Relaxed structures from a DFT study of an ordered alloy with Mo on 1 of 8 Ti sites in TiN (Fm-3m); neutral Ti7MoN8 cell of symmetry Fm-3m, in tension along [100]

They can include metastable forms, forms that only their symmetry keeps from distorting, and reference structures, such as a clean host or a free molecule. Many lattices were held, and may come from another functional.

The crystal with its guest (Ti7MoN8), relaxed in r2SCAN with the lattice free:
{"group": "Fm-3m", "cell": {"a": 8.483}, "sites": [["Mo", "4a", 0, 0, 0], ["N", "8c", 0.25, 0.25, 0.25], ["N", "24e", 0, 0, 0.2553], ["Ti", "4b", 0, 0, 0.5], ["Ti", "24d", 0, 0.25, 0.25]]}

The crystal with its guest (Ti7MoN8), relaxed in r2SCAN with its tensile strain held at 1% and its other strains free:
{"group": "I4/mmm", "cell": {"a": 5.987, "c": 8.567}, "sites": [["Mo", "2a", 0, 0, 0], ["N", "4d", 0, 0.5, 0.25], ["N", "4e", 0, 0, 0.2551], ["N", "8h", 0.2447, 0.2447, 0.5], ["Ti", "2b", 0, 0, 0.5], ["Ti", "4c", 0, 0.5, 0], ["Ti", "8f", 0.25, 0.25, 0.25]]}

The crystal with its guest (Ti7MoN8), relaxed in r2SCAN with its tensile strain held at 2.5% and its other strains free:
{"group": "I4/mmm", "cell": {"a": 5.972, "c": 8.695}, "sites": [["Mo", "2a", 0, 0, 0], ["N", "4d", 0, 0.5, 0.25], ["N", "4e", 0, 0, 0.2547], ["N", "8h", 0.2445, 0.2445, 0.5], ["Ti", "2b", 0, 0, 0.5], ["Ti", "4c", 0, 0.5, 0], ["Ti", "8f", 0.25, 0.25, 0.25]]}

The crystal with its guest (Ti7MoN8), relaxed in r2SCAN with its tensile strain held at 5% and its other strains free:
{"group": "I4/mmm", "cell": {"a": 5.949, "c": 8.907}, "sites": [["Mo", "2a", 0, 0, 0], ["N", "4d", 0, 0.5, 0.25], ["N", "4e", 0, 0, 0.2542], ["N", "8h", 0.2443, 0.2443, 0.5], ["Ti", "2b", 0, 0, 0.5], ["Ti", "4c", 0, 0.5, 0], ["Ti", "8f", 0.25, 0.25, 0.25]]}

The crystal with its guest (Ti7MoN8), relaxed in r2SCAN with its tensile strain held at 7.5% and its other strains free:
{"group": "I4/mmm", "cell": {"a": 5.93, "c": 9.119}, "sites": [["Mo", "2a", 0, 0, 0], ["N", "4d", 0, 0.5, 0.25], ["N", "4e", 0, 0, 0.2535], ["N", "8h", 0.2443, 0.2443, 0.5], ["Ti", "2b", 0, 0, 0.5], ["Ti", "4c", 0, 0.5, 0], ["Ti", "8f", 0.25, 0.25, 0.25]]}

The crystal with its guest (Ti7MoN8), relaxed in r2SCAN with its tensile strain held at 10% and its other strains free:
{"group": "I4/mmm", "cell": {"a": 5.908, "c": 9.331}, "sites": [["Mo", "2a", 0, 0, 0], ["N", "4d", 0, 0.5, 0.25], ["N", "4e", 0, 0, 0.2527], ["N", "8h", 0.2444, 0.2444, 0.5], ["Ti", "2b", 0, 0, 0.5], ["Ti", "4c", 0, 0.5, 0], ["Ti", "8f", 0.25, 0.25, 0.25]]}

The crystal with its guest (Ti7MoN8), relaxed in r2SCAN with its tensile strain held at 12.5% and its other strains free:
{"group": "I4/mmm", "cell": {"a": 5.888, "c": 9.543}, "sites": [["Mo", "2a", 0, 0, 0], ["N", "4d", 0, 0.5, 0.25], ["N", "4e", 0, 0, 0.252], ["N", "8h", 0.2446, 0.2446, 0.5], ["Ti", "2b", 0, 0, 0.5], ["Ti", "4c", 0, 0.5, 0], ["Ti", "8f", 0.25, 0.25, 0.25]]}

The crystal with its guest (Ti7MoN8), relaxed in r2SCAN with its tensile strain held at 17.5% and its other strains free:
{"group": "I4/mmm", "cell": {"a": 5.849, "c": 9.967}, "sites": [["Mo", "2a", 0, 0, 0], ["N", "4d", 0, 0.5, 0.25], ["N", "4e", 0, 0, 0.2517], ["N", "8h", 0.2447, 0.2447, 0.5], ["Ti", "2b", 0, 0, 0.5], ["Ti", "4c", 0, 0.5, 0], ["Ti", "8f", 0.25, 0.25, 0.25]]}

The crystal with its guest (Ti7MoN8), relaxed in r2SCAN with its tensile strain held at 15% and its other strains free:
{"group": "I4/mmm", "cell": {"a": 5.869, "c": 9.755}, "sites": [["Mo", "2a", 0, 0, 0], ["N", "4d", 0, 0.5, 0.25], ["N", "4e", 0, 0, 0.252], ["N", "8h", 0.2446, 0.2446, 0.5], ["Ti", "2b", 0, 0, 0.5], ["Ti", "4c", 0, 0.5, 0], ["Ti", "8f", 0.25, 0.25, 0.25]]}

The crystal with its guest (Ti7MoN8), relaxed in PBEsol with the lattice free:
{"group": "Fm-3m", "cell": {"a": 8.426}, "sites": [["Mo", "4a", 0, 0, 0], ["N", "8c", 0.25, 0.25, 0.25], ["N", "24e", 0, 0, 0.2544], ["Ti", "4b", 0, 0, 0.5], ["Ti", "24d", 0, 0.25, 0.25]]}

The crystal with its guest (Ti7MoN8), relaxed in PBEsol with its tensile strain held at 1% and its other strains free:
{"group": "I4/mmm", "cell": {"a": 5.949, "c": 8.511}, "sites": [["Mo", "2a", 0, 0, 0], ["N", "4d", 0, 0.5, 0.25], ["N", "4e", 0, 0, 0.2542], ["N", "8h", 0.2455, 0.2455, 0.5], ["Ti", "2b", 0, 0, 0.5], ["Ti", "4c", 0, 0.5, 0], ["Ti", "8f", 0.25, 0.25, 0.25]]}

The crystal with its guest (Ti7MoN8), relaxed in PBEsol with its tensile strain held at 2.5% and its other strains free:
{"group": "I4/mmm", "cell": {"a": 5.934, "c": 8.637}, "sites": [["Mo", "2a", 0, 0, 0], ["N", "4d", 0, 0.5, 0.25], ["N", "4e", 0, 0, 0.2538], ["N", "8h", 0.2454, 0.2454, 0.5], ["Ti", "2b", 0, 0, 0.5], ["Ti", "4c", 0, 0.5, 0], ["Ti", "8f", 0.25, 0.25, 0.25]]}

The crystal with its guest (Ti7MoN8), relaxed in PBEsol with its tensile strain held at 5% and its other strains free:
{"group": "I4/mmm", "cell": {"a": 5.914, "c": 8.848}, "sites": [["Mo", "2a", 0, 0, 0], ["N", "4d", 0, 0.5, 0.25], ["N", "4e", 0, 0, 0.2532], ["N", "8h", 0.2452, 0.2452, 0.5], ["Ti", "2b", 0, 0, 0.5], ["Ti", "4c", 0, 0.5, 0], ["Ti", "8f", 0.25, 0.25, 0.25]]}

The crystal with its guest (Ti7MoN8), relaxed in PBEsol with its tensile strain held at 7.5% and its other strains free:
{"group": "I4/mmm", "cell": {"a": 5.894, "c": 9.058}, "sites": [["Mo", "2a", 0, 0, 0], ["N", "4d", 0, 0.5, 0.25], ["N", "4e", 0, 0, 0.2524], ["N", "8h", 0.2452, 0.2452, 0.5], ["Ti", "2b", 0, 0, 0.5], ["Ti", "4c", 0, 0.5, 0], ["Ti", "8f", 0.25, 0.25, 0.25]]}

The crystal with its guest (Ti7MoN8), relaxed in PBEsol with its tensile strain held at 10% and its other strains free:
{"group": "I4/mmm", "cell": {"a": 5.874, "c": 9.269}, "sites": [["Mo", "2a", 0, 0, 0], ["N", "4d", 0, 0.5, 0.25], ["N", "4e", 0, 0, 0.2516], ["N", "8h", 0.2453, 0.2453, 0.5], ["Ti", "2b", 0, 0, 0.5], ["Ti", "4c", 0, 0.5, 0], ["Ti", "8f", 0.25, 0.25, 0.25]]}

The crystal with its guest (Ti7MoN8), relaxed in PBEsol with its tensile strain held at 12.5% and its other strains free:
{"group": "I4/mmm", "cell": {"a": 5.854, "c": 9.48}, "sites": [["Mo", "2a", 0, 0, 0], ["N", "4d", 0, 0.5, 0.25], ["N", "4e", 0, 0, 0.2509], ["N", "8h", 0.2453, 0.2453, 0.5], ["Ti", "2b", 0, 0, 0.5], ["Ti", "4c", 0, 0.5, 0], ["Ti", "8f", 0.25, 0.25, 0.25]]}

The crystal with its guest (Ti7MoN8), relaxed in PBEsol with its tensile strain held at 17.5% and its other strains free:
{"group": "I4/mmm", "cell": {"a": 5.816, "c": 9.901}, "sites": [["Mo", "2a", 0, 0, 0], ["N", "4d", 0, 0.5, 0.25], ["N", "4e", 0, 0, 0.2504], ["N", "8h", 0.2454, 0.2454, 0.5], ["Ti", "2b", 0, 0, 0.5], ["Ti", "4c", 0, 0.5, 0], ["Ti", "8f", 0.25, 0.25, 0.25]]}

The crystal with its guest (Ti7MoN8), relaxed in PBEsol with its tensile strain held at 15% and its other strains free:
{"group": "I4/mmm", "cell": {"a": 5.835, "c": 9.69}, "sites": [["Mo", "2a", 0, 0, 0], ["N", "4d", 0, 0.5, 0.25], ["N", "4e", 0, 0, 0.2513], ["N", "8h", 0.2453, 0.2453, 0.5], ["Ti", "2b", 0, 0, 0.5], ["Ti", "4c", 0, 0.5, 0], ["Ti", "8f", 0.25, 0.25, 0.25]]}

The crystal with its guest (Ti7MoN8), relaxed in RPBE with the lattice free:
{"group": "Fm-3m", "cell": {"a": 8.562}, "sites": [["Mo", "4a", 0, 0, 0], ["N", "8c", 0.25, 0.25, 0.25], ["N", "24e", 0, 0, 0.2546], ["Ti", "4b", 0, 0, 0.5], ["Ti", "24d", 0, 0.25, 0.25]]}

The crystal with its guest (Ti7MoN8), relaxed in RPBE with its tensile strain held at 1% and its other strains free:
{"group": "I4/mmm", "cell": {"a": 6.044, "c": 8.648}, "sites": [["Mo", "2a", 0, 0, 0], ["N", "4d", 0, 0.5, 0.25], ["N", "4e", 0, 0, 0.2544], ["N", "8h", 0.2453, 0.2453, 0.5], ["Ti", "2b", 0, 0, 0.5], ["Ti", "4c", 0, 0.5, 0], ["Ti", "8f", 0.25, 0.25, 0.25]]}

The crystal with its guest (Ti7MoN8), relaxed in RPBE with its tensile strain held at 2.5% and its other strains free:
{"group": "I4/mmm", "cell": {"a": 6.028, "c": 8.776}, "sites": [["Mo", "2a", 0, 0, 0], ["N", "4d", 0, 0.5, 0.25], ["N", "4e", 0, 0, 0.2541], ["N", "8h", 0.2452, 0.2452, 0.5], ["Ti", "2b", 0, 0, 0.5], ["Ti", "4c", 0, 0.5, 0], ["Ti", "8f", 0.25, 0.25, 0.25]]}

The crystal with its guest (Ti7MoN8), relaxed in RPBE with its tensile strain held at 5% and its other strains free:
{"group": "I4/mmm", "cell": {"a": 6.005, "c": 8.99}, "sites": [["Mo", "2a", 0, 0, 0], ["N", "4d", 0, 0.5, 0.25], ["N", "4e", 0, 0, 0.2535], ["N", "8h", 0.245, 0.245, 0.5], ["Ti", "2b", 0, 0, 0.5], ["Ti", "4c", 0, 0.5, 0], ["Ti", "8f", 0.25, 0.25, 0.25]]}

The crystal with its guest (Ti7MoN8), relaxed in RPBE with its tensile strain held at 7.5% and its other strains free:
{"group": "I4/mmm", "cell": {"a": 5.983, "c": 9.204}, "sites": [["Mo", "2a", 0, 0, 0], ["N", "4d", 0, 0.5, 0.25], ["N", "4e", 0, 0, 0.2527], ["N", "8h", 0.2449, 0.2449, 0.5], ["Ti", "2b", 0, 0, 0.5], ["Ti", "4c", 0, 0.5, 0], ["Ti", "8f", 0.25, 0.25, 0.25]]}

The crystal with its guest (Ti7MoN8), relaxed in RPBE with its tensile strain held at 10% and its other strains free:
{"group": "I4/mmm", "cell": {"a": 5.962, "c": 9.418}, "sites": [["Mo", "2a", 0, 0, 0], ["N", "4d", 0, 0.5, 0.25], ["N", "4e", 0, 0, 0.2519], ["N", "8h", 0.245, 0.245, 0.5], ["Ti", "2b", 0, 0, 0.5], ["Ti", "4c", 0, 0.5, 0], ["Ti", "8f", 0.25, 0.25, 0.25]]}

The crystal with its guest (Ti7MoN8), relaxed in RPBE with its tensile strain held at 15% and its other strains free:
{"group": "I4/mmm", "cell": {"a": 5.919, "c": 9.846}, "sites": [["Mo", "2a", 0, 0, 0], ["N", "4d", 0, 0.5, 0.25], ["N", "4e", 0, 0, 0.251], ["N", "8h", 0.2452, 0.2452, 0.5], ["Ti", "2b", 0, 0, 0.5], ["Ti", "4c", 0, 0.5, 0], ["Ti", "8f", 0.25, 0.25, 0.25]]}

The crystal with its guest (Ti7MoN8), relaxed in RPBE with its tensile strain held at 17.5% and its other strains free:
{"group": "I4/mmm", "cell": {"a": 5.9, "c": 10.06}, "sites": [["Mo", "2a", 0, 0, 0], ["N", "4d", 0, 0.5, 0.25], ["N", "4e", 0, 0, 0.2545], ["N", "8h", 0.2455, 0.2455, 0.5], ["Ti", "2b", 0, 0, 0.5], ["Ti", "4c", 0, 0.5, 0], ["Ti", "8f", 0.25, 0.25, 0.25]]}

The crystal with its guest (Ti7MoN8), relaxed in RPBE with its tensile strain held at 12.5% and its other strains free:
{"group": "I4/mmm", "cell": {"a": 5.94, "c": 9.632}, "sites": [["Mo", "2a", 0, 0, 0], ["N", "4d", 0, 0.5, 0.25], ["N", "4e", 0, 0, 0.2516], ["N", "8h", 0.2451, 0.2451, 0.5], ["Ti", "2b", 0, 0, 0.5], ["Ti", "4c", 0, 0.5, 0], ["Ti", "8f", 0.25, 0.25, 0.25]]}
